{"compound": "Cl3Cu3P8S6", "space_group": "Pnma", "method": "r²SCAN", "⟨V_Bader⟩(Cu) [Å³]": 14.1, "⟨V_Bader⟩(P) [Å³]": 18.7, "⟨V_Bader⟩(S) [Å³]": 28.9, "⟨V_Bader⟩(Cl) [Å³]": 28.8}
{"compound": "AgLi2Se4U", "space_group": "P2/m", "method": "r²SCAN", "⟨V_Bader⟩(Li) [Å³]": 4.0, "⟨V_Bader⟩(Ag) [Å³]": 18.9, "⟨V_Bader⟩(U) [Å³]": 19.9, "⟨V_Bader⟩(Se) [Å³]": 32.5}
{"compound": "NdSbTe", "space_group": "P4/nmm", "method": "r²SCAN+rVV10", "⟨V_Bader⟩(Nd) [Å³]": 20.5, "⟨V_Bader⟩(Sb) [Å³]": 30.9, "⟨V_Bader⟩(Te) [Å³]": 37.6}
{"compound": "C8H8Cl2CuN4O8", "space_group": "C2/c", "method": "r²SCAN+rVV10", "⟨V_Bader⟩(Cu) [Å³]": 9.7, "⟨V_Bader⟩(C) [Å³]": 9.4, "⟨V_Bader⟩(O) [Å³]": 15.8, "⟨V_Bader⟩(N) [Å³]": 12.5, "⟨V_Bader⟩(H) [Å³]": 4.5, "⟨V_Bader⟩(Cl) [Å³]": 5.4}
{"compound": "Ba3Rh2", "space_group": "R-3", "method": "r²SCAN", "⟨V_Bader⟩(Ba) [Å³]": 31.6, "⟨V_Bader⟩(Rh) [Å³]": 33.7}
{"compound": "Nb2Ta3Ti", "space_group": "Cmmm", "method": "r²SCAN", "⟨V_Bader⟩(Ti) [Å³]": 11.8, "⟨V_Bader⟩(Ta) [Å³]": 19.8, "⟨V_Bader⟩(Nb) [Å³]": 18.1}
{"compound": "HgO10V4", "space_group": "C2/m", "method": "r²SCAN+U", "⟨V_Bader⟩(Hg) [Å³]": 24.1, "⟨V_Bader⟩(V) [Å³]": 6.9, "⟨V_Bader⟩(O) [Å³]": 14.3}
{"compound": "Ba10Ge7O3", "space_group": "P-6m2", "method": "r²SCAN", "⟨V_Bader⟩(Ba) [Å³]": 30.7, "⟨V_Bader⟩(Ge) [Å³]": 34.3, "⟨V_Bader⟩(O) [Å³]": 20.0}
{"compound": "Cr2MnNa3O6", "space_group": "C2/m", "method": "r²SCAN+U", "⟨V_Bader⟩(Na) [Å³]": 7.5, "⟨V_Bader⟩(Mn) [Å³]": 8.0, "⟨V_Bader⟩(Cr) [Å³]": 7.8, "⟨V_Bader⟩(O) [Å³]": 12.9}
{"compound": "CuLa2S5Sc", "space_group": "Cmc21", "method": "r²SCAN", "⟨V_Bader⟩(La) [Å³]": 20.4, "⟨V_Bader⟩(Cu) [Å³]": 12.9, "⟨V_Bader⟩(Sc) [Å³]": 10.2, "⟨V_Bader⟩(S) [Å³]": 25.4}
{"compound": "Co3SiZr3", "space_group": "C2/m", "method": "r²SCAN", "⟨V_Bader⟩(Zr) [Å³]": 14.5, "⟨V_Bader⟩(Co) [Å³]": 17.2, "⟨V_Bader⟩(Si) [Å³]": 16.5}
{"compound": "H9Ir2Li3", "space_group": "P63/mmc", "method": "r²SCAN", "⟨V_Bader⟩(Li) [Å³]": 3.8, "⟨V_Bader⟩(Ir) [Å³]": 22.3, "⟨V_Bader⟩(H) [Å³]": 7.2}
{"compound": "I12RhTb7", "space_group": "R-3", "method": "r²SCAN+rVV10", "⟨V_Bader⟩(Tb) [Å³]": 19.0, "⟨V_Bader⟩(Rh) [Å³]": 36.3, "⟨V_Bader⟩(I) [Å³]": 47.2}
{"compound": "Fe4Hf3P4", "space_group": "Immm", "method": "r²SCAN", "⟨V_Bader⟩(Hf) [Å³]": 12.7, "⟨V_Bader⟩(Fe) [Å³]": 11.2, "⟨V_Bader⟩(P) [Å³]": 17.3}
{"compound": "Ni14SnTa", "space_group": "P4/mmm", "method": "r²SCAN", "⟨V_Bader⟩(Ta) [Å³]": 12.6, "⟨V_Bader⟩(Ni) [Å³]": 11.1, "⟨V_Bader⟩(Sn) [Å³]": 14.2}
{"compound": "AmLi3P2", "space_group": "P-3m1", "method": "r²SCAN", "⟨V_Bader⟩(Li) [Å³]": 3.5, "⟨V_Bader⟩(Am) [Å³]": 21.4, "⟨V_Bader⟩(P) [Å³]": 34.1}
{"compound": "K3Sc2NpTe6", "space_group": "C2/m", "method": "r²SCAN+rVV10", "⟨V_Bader⟩(K) [Å³]": 22.2, "⟨V_Bader⟩(Sc) [Å³]": 12.2, "⟨V_Bader⟩(Np) [Å³]": 23.6, "⟨V_Bader⟩(Te) [Å³]": 48.1}
{"compound": "MnPd4Pt", "space_group": "Cmmm", "method": "r²SCAN", "⟨V_Bader⟩(Mn) [Å³]": 10.2, "⟨V_Bader⟩(Pd) [Å³]": 15.3, "⟨V_Bader⟩(Pt) [Å³]": 18.0}
{"compound": "Ga6HfMn6", "space_group": "Imm2", "method": "r²SCAN", "⟨V_Bader⟩(Hf) [Å³]": 15.7, "⟨V_Bader⟩(Mn) [Å³]": 12.9, "⟨V_Bader⟩(Ga) [Å³]": 16.9}
{"compound": "Ca2Mg2Pd15", "space_group": "R-3m", "method": "r²SCAN", "⟨V_Bader⟩(Ca) [Å³]": 13.9, "⟨V_Bader⟩(Mg) [Å³]": 6.2, "⟨V_Bader⟩(Pd) [Å³]": 19.0}
{"compound": "calcium ferrate(IV) (CaFeO3)", "space_group": "P-1", "method": "r²SCAN+U", "⟨V_Bader⟩(Ca) [Å³]": 12.6, "⟨V_Bader⟩(Fe) [Å³]": 7.1, "⟨V_Bader⟩(O) [Å³]": 14.8}
{"compound": "MnNi3", "space_group": "Pmmm", "method": "r²SCAN", "⟨V_Bader⟩(Mn) [Å³]": 10.5, "⟨V_Bader⟩(Ni) [Å³]": 11.5}
{"compound": "Sr4Au2Bi5", "space_group": "P2/m", "method": "r²SCAN+rVV10", "⟨V_Bader⟩(Sr) [Å³]": 20.0, "⟨V_Bader⟩(Au) [Å³]": 30.2, "⟨V_Bader⟩(Bi) [Å³]": 40.4}
{"compound": "Ni3RuPt", "space_group": "P-1", "method": "r²SCAN", "⟨V_Bader⟩(Ni) [Å³]": 10.4, "⟨V_Bader⟩(Ru) [Å³]": 13.9, "⟨V_Bader⟩(Pt) [Å³]": 16.4}